According to r2SCAN, Ba₂MgNbO₆ in Fm3̄m, No. 225 has a shear modulus of elasticity of 68 GPa and a Young's modulus of 172 GPa.

According to r2SCAN+rVV10, ZnGa3Ge2Te2 in C2 has a magnetic moment per atom of 0.00 μB/atom.

At the Boltzmann equation in r2SCAN level, CuPt-ordered GaAlAs2 in R3m (temperature: 300) shows a r2SCAN direction-averaged lattice thermal conductivity κ_L at 300 K of 42.8 W m⁻¹ K⁻¹, a lattice thermal conductivity along the least conductive direction at 300 K (BTE, r2SCAN) of 38.16 W m⁻¹ K⁻¹, a highest-to-lowest directional ratio of lattice thermal conductivity κ_l at 300 K obtained by solving the BTE with r2SCAN force constants of 1.18, an average relative linewidth ⟨Γ/ω⟩ at 300 K from the r2SCAN phonon Boltzmann equation of 0.30 % and a Wigner coherence term as a fraction of the total lattice thermal conductivity at 300 K (r2SCAN, Boltzmann transport) of 0.00 %. Experiment gives Al0.5Ga0.5As (alloy, F-43m) a thermal conductivity of 11 W/(m K) (alloy).

At the HSE06 level, PtSiS in Pbca, No. 61 shows a phonon thermal conductivity in the direction of highest conductivity at 300 K from HSE06 Boltzmann transport calculations of 35.18 W m⁻¹ K⁻¹.

According to r2SCAN, La₂BeO₄ in Pnma, No. 62 has a magnetic moment per atom of 0.00 μB/atom.

At the r2SCAN level, CaTi₂SnO₆ in Cmc2₁, No. 36 shows a density ρ of 4.74 g/cm3 and a cohesive energy per atom of 6.10 eV per atom.

According to r2SCAN+rVV10, Lu2PSe in R-3m has an ω_p (E ∥ a) of 5.25 eV, a plasma energy along the b direction of 5.25 eV, a plasma energy along the c direction of 4.13 eV and a largest plasma energy ħω_p along any direction of 5.25 eV.

At the r2SCAN level, the (112) CaCo₄ surface in I4/mmm, No. 139 shows a γ_surf of 1.60 J m-2.

At the r2SCAN's bands fitted to HSE06's (with spin-orbit coupling) level, As₂Te₂Se in P2₁, No. 4 (temperature: 600, bands: hse06, carriers: electrons, doping: 19) shows a HSE06 band gap of the underlying bands, including spin–orbit coupling of 0.97 eV.

According to r2SCAN, NiZnGa in Cmcm has a computed band-gap energy of 0.00 eV.

At the r2SCAN level, Sm₄MgGa₆Al₆ in Im3̄m, No. 229 shows a density ρ of 5.91 g/cm3, an energy relative to the most stable decomposition products of 33 meV atom⁻¹ and a N(E_F) of 0.40 per eV per atom.

At the r2SCAN level, Pd5Zn2In2 in P4/mmm shows a bulk elastic modulus of 148 GPa.

According to r2SCAN, Tl2Pd2O5 in P42/mmc has a density ρ of 9.11 g/cm3, an energy relative to the most stable decomposition products of 110 meV atom⁻¹, a cohesive energy per atom of 3.57 eV per atom and a N(E_F) of 0.24 per eV per atom.

According to HSE06, CaBeB2O5 in C2 has a computed band-gap energy of 7.13 eV.

According to r2SCAN+U, Al₂CrMoO₆ in P3̄m1, No. 164 has a largest atomic magnetic moment of 2.55 μ_B, a magnetisation μ_0M of 0.35 T and an energy by which FM order is favored over the best competing order of -79 meV per magnetic atom.

At the r2SCAN level, chalcopyrite BeSiAs2 in I-42d shows a magnetic moment per atom of 0.00 μB/atom.

According to r2SCAN, NdAg₂Ge₂ in I4/mmm, No. 139 has a cell volume per atom of 20.3 Å^3/atom.

According to r2SCAN, CuAuSiTe₃ in P2₁, No. 4 has an E_f of -0.06 eV per atom.

According to r2SCAN, the (101) Zn₃Te₂S surface in Cc, No. 9 has a γ_surf of 0.35 J m-2.

At the HSEsol, of the electrons alone, at long wavelengths level, MgAl₄Te₇ in P1, No. 1 shows an optical anisotropy Δn of 0.035 and an optical index n of 2.676.

According to r2SCAN, Co₃Ni in Pm3̄m, No. 221 has a bulk elastic modulus of 214 GPa.

At the PBEsol level, Ta₃V₆WGe₂ in P3m1, No. 156 shows a magnetic moment per atom of 0.00 μB/atom.

According to r2SCAN, the (201) CsCuGeTe₃ surface in P4cc, No. 103 (remark: perhaps lowered by a distortion) has a γ_surf of 0.18 J m-2.

According to PBEsol, the (170) Mo₃B₄ surface in Immm, No. 71 has a γ_surf of 2.71 J m-2.